Within HSE06, triclinic C20H26Cl4F2N8P4 in No. 2 is found to have a calculated minimum direct energy gap of 4.84 eV and a calculated band-gap energy (incl. SOC) of 4.80 eV. Within r2SCAN, orthorhombic Ba2SrGa2Si2 (barium strontium gallium silicide) in No. 71 is found to have an average volume of barium atoms by Bader partitioning of 31.3 Å3, an average volume of strontium atoms by Bader partitioning of 21.0 Å3, an average volume of gallium atoms by Bader partitioning of 25.4 Å3 and an average volume of silicon atoms by Bader partitioning of 35.1 Å3. Within r2SCAN, the 151Eu Mössbauer spectrum of rhombohedral CaEuNCl in No. 160 is found to have a chemical isomer shift of europium with respect to EuF3 of -8.1 mm/s, an e²qQ for Eu of 4.73 mm/s, a Eu-site V_zz of 3.76 ×10²¹ V/m² and a (V_xx − V_yy)/V_zz at the Eu site of 0.00. Within r2SCAN, tetragonal RhAuZn2 intermetallic in No. 123 is found to have a heat of formation of -0.4 eV atom⁻¹.